Calculated properties

compound	symmetry	functional	result
KZn(HPO4)(H2PO4)·H2O	P-1	r²SCAN shifted to the HSE06 gap	principal refractive index at 589 nm (38° from a) 1.52; principal refractive index at 589 nm (24° from b) 1.54; index of refraction at 589 nm for light polarized 58° from the c-axis 1.54
Sr10Bi3Sb3	P-62m	r²SCAN+rVV10	electronic density of states N(E_F) with SO coupling 0.04 per eV per atom
KEuMnO3	Cmcm	hybrid DFT (HSE06)	calculated minimum direct energy gap 1.74 eV
Tl2BiFeO6	C2/c	r²SCAN+U	mean atomic volume 15.1 Å³ per atom
Ca3ScAl8	P3m1	DFT (r2SCAN)	resistivity–mean free path product along the worst axis 16.9 ×10⁻¹⁶ Ω m²
HfRhPdPt	Pmmm	DFT (r2SCAN)	mean ε2 over 800–2500 nm (interband only, no Drude term) 22
Li3Y2ScTe6	C2/m	r²SCAN+rVV10	electron effective mass 0.48 m0
Sr2CePtO6	P21/c	hybrid DFT (HSE06)	calculated bandgap 3.18 eV
KPbInBr6	P-31c	r²SCAN+rVV10	electron effective mass 2.80 m0
NiAs-type ZrTe	-	DFT (r2SCAN)	density of states at the Fermi level 0.38 per eV per atom
Cs2LaCeSe4	P-3m1	r²SCAN+rVV10	heat of formation -2.06 eV/atom
CuNiF2	R-3m	hybrid DFT (HSE06)	calculated bandgap 0.00 eV
Tl3La2BiTe6	C2/m	r²SCAN+rVV10	number of 6s electrons per thallium atom in filled states 1.9; Tl 6s-band center vs. VBM (occupied states) -4.95 eV; number of 6p electrons per thallium atom in filled states 1.1; number of 5d electrons per lanthanum atom in filled states 1.8; number of 4f electrons per lanthanum atom in filled states 0.2; La 4f-band center vs. VBM (occupied states) -1.44 eV
Mn2Cr13S20	P-1	DFT (r2SCAN)	heat of formation -1.04 eV/atom
ZrFeAl5	P4/mmm	DFT (r2SCAN)	fractional change in magnetic moment per fractional change in volume 3.99; hydrostatic bulk modulus 109 GPa
Rb2KCaBr5	Immm	r²SCAN+rVV10	heat of formation -2.04 eV/atom
C17H19NO2S	Cc	r²SCAN+rVV10	number of 2p electrons per carbon atom in filled states 2.8; C 2p-band center vs. VBM (occupied states) -4.85 eV; number of 1s electrons per hydrogen atom in filled states 0.7; H 1s-band center vs. VBM (occupied states) -5.61 eV; number of 2p electrons per oxygen atom in filled states 4.7; O 2p-band center vs. VBM (occupied states) -2.59 eV
Pd7InAs2Te2	I4/mmm	DFT (r2SCAN)	unscreened plasma energy of the conduction electrons 4.84 eV; lowest unscreened intraband plasma energy over electric-field directions 2.02 eV; lowest-energy plasmon 15.00 eV; −Re(ε)/Im(ε) at a wavelength of 633 nm 0.58; percentage of solar radiation absorbed by an opaque slab 31 %; light transmittance τ_v of a 10 nm layer 23 %
NaGeH	P21/m	r²SCAN shifted to the HSE06 gap	calculated offset of the absorption onset above the band gap 0.07 eV; direct optical absorption onset E_onset at 10 μm⁻¹ 1.83 eV; ideal PCE at 0.5 μm absorber thickness (direct transitions only) 15.8 %
C16H16S8	P21/c	r²SCAN+rVV10	avg. Bader vol. (C) 11.9 Å³; avg. Bader vol. (H) 6.4 Å³; avg. Bader vol. (S) 25.1 Å³
Hf2PtAu3	P4mm	DFT (r2SCAN)	B_0 183 GPa
SrY5	Cm	DFT (r2SCAN)	avg. Bader vol. (Sr) 25.0 Å³; avg. Bader vol. (Y) 38.1 Å³
Rb2Ce2MgS6	C2/m	r²SCAN+rVV10	mean atomic volume 29.0 Å³ per atom
Cs2La2PaSe6	C2/m	r²SCAN+rVV10	b-axis electron effective mass 2.9 m0; electron effective mass in a direction tilted 6 degrees from the a axis 2.9 m0; m_e* at 6° from the ab-plane normal 10 m0
Nb4Co5As5	I-4	DFT (r2SCAN)	VB1–VB2 splitting 0.00 eV
FrNi(CO3)2	R-3	r²SCAN+U	magnitude of the Ni spin magnetic moment with spin-orbit coupling 1.57 μB; net spin magnetic moment including spin–orbit interaction 1.00 μB per formula unit
Sr2Mg16Ag	R3m	DFT (r2SCAN)	density of states at the Fermi level 0.47 per eV per atom
MoPd4Pt3	Pmmn	DFT (r2SCAN)	mean Bader effective charge Q_B of Mo 1.27 e; mean Bader effective charge Q_B of Pd -0.06 e; mean Bader effective charge Q_B of Pt -0.34 e
NaCdPSe4	I-4	r²SCAN+rVV10	electron effective mass 1.70 m0
Si2(CN2)N2	Aea2	DFT (r2SCAN)	number of 3p electrons per silicon atom in filled states 1.2; Si 3p-band center vs. VBM (occupied states) -5.68 eV; number of 2p electrons per carbon atom in filled states 1.9; C 2p-band center vs. VBM (occupied states) -4.68 eV; number of 2p electrons per nitrogen atom in filled states 4.4; N 2p-band center vs. VBM (occupied states) -3.75 eV
NbIr6Zn5	Cmmm	DFT (r2SCAN)	mean Bader effective charge Q_B of Nb 1.67 e; mean Bader effective charge Q_B of Ir -0.77 e; mean Bader effective charge Q_B of Zn 0.59 e
ScZr5Ir6	C2/m	DFT (r2SCAN)	resistivity–mean free path product along the worst axis 15.7 ×10⁻¹⁶ Ω m²